Calculated properties

Pb2GeS4 (C2/c) by r2SCAN+rVV10 => volumetric mass density 5.27 g/cm^3, energy of cohesion 3.72 eV atom⁻¹
Ca2Y3As3 (#139) by r2SCAN => atomic volume 30 Å^3/atom
CaSO4 (#63) by r2SCAN => volumetric mass density 2.73 g/cm^3, decomposition energy (negative if stable) 40 meV/atom, energy of cohesion 5.09 eV atom⁻¹; vs measured: density 2.96 g/cm³ (anhydrous), cohesive energy 2887.8 kJ/mol (298 K, standard enthalpy of atomisation)
LiCuS (Cmcm) by vdW-DF-cx => atomic volume 15 Å^3/atom